| crystal | space group | system | theory | remark | formation enthalpy [eV atom⁻¹] |
|---|---|---|---|---|---|
| GdYBr6 | C2 | 2D form, 1 layer thick | PBE+D3(BJ) | - | -2.07 |
| Cs2Pd3Se4 | Fmmm | - | MS2 | doubtful: it includes the strain energy of another functional's geometry | -0.78 |